First-principles data

## indium aluminum oxide (InAl₃O₆) (#8)
HSE06@PBE results
computed band gap: 5.07 eV

## LaRhAs (I41md)
SCAN results
computed band gap: 0.00 eV

## ZnSnN2 (P-6m2)
LDA (VWN) results
computed band gap: 0.00 eV

## tellurium(IV) oxide (TeO₂) (#96), +0.8% biaxial strain in the (001) plane
HSE06@PBE results
computed band gap: 3.76 eV
measured: unstrained TeO2 (α, P41212): optical gap = 3.75 eV